First-principles data

Task: estimate the HSE06 result for Ge replacing C (next to 6 Zr) in Hf3Zr3C2N4 (No. 156) (1-in-6 replacement).
Answer: DOS near EF (about ±0.4 eV) 0.233 states/eV per atom

Q: What does MVS give for the (10-10) surface of PtAu (P63/mmc) (9.7 Å film) (remark: doubtful)?
A: The DOS near EF (about ±0.4 eV) is 0.593 states/eV per atom.

Task: estimate the HISS result for a neutral Ag vacancy in Sc2PdAg (Fm-3m) (32-atom cell).
Answer: DOS near EF (about ±0.4 eV) 0.550 states/eV per atom

Q: What does LAK give for SrCaPdNiAs4 (No. 1)?
A: The DOS near EF (about ±0.4 eV) is 0.362 states/eV per atom.

Q: What does r2SCAN+D3(BJ) give for neutral Ta on the Mo site in TaMoS2Se2 (No. 26) (24 atoms/cell)?
A: The DOS near EF (about ±0.4 eV) is 0.492 states/eV per atom.

Task: estimate the r2SCAN+SOC result for a neutral vacancy on the Se sublattice in YScAsSe (No. 160) (52 atoms/cell).
Answer: DOS near EF (about ±0.4 eV) 0.480 states/eV per atom

Task: estimate the HSE06 result for Zn substituting for In (6-fold site) in Ni3AgIn2 (P-6m2) (1 in 12).
Answer: DOS near EF (about ±0.4 eV) 0.452 states/eV per atom

Task: estimate the HSE06 result for Sr replacing La (3-fold site) in La7Pt2Te2 (No. 44) (1-in-21 replacement).
Answer: DOS near EF (about ±0.4 eV) 0.770 states/eV per atom

Q: What does SOGGA give for Cu2SiSe3 (No. 44)?
A: The DOS near EF (about ±0.4 eV) is 0.143 states/eV per atom.

Task: estimate the PBEsol result for MoIr3Co2 (P-1).
Answer: DOS near EF (about ±0.4 eV) 1.083 states/eV per atom, spin polarization ratio near the Fermi energy -18.31 %, G_VRH 166.4 GPa, E_Hill 423.6 GPa, largest atomic spin magnetic moment 0.991 Bohr magnetons and ν (Hill average) 0.273

Q: What does HSE03 give for Ta replacing Cu (site 2 of 2) in Cu3SbSe4 (No. 121) (1-in-12 replacement)?
A: The DOS near EF (about ±0.4 eV) is 0.269 states/eV per atom.

Task: estimate the r2SCAN result for CaMg6Y (P4/mmm).
Answer: DOS near EF (about ±0.4 eV) 0.686 states/eV per atom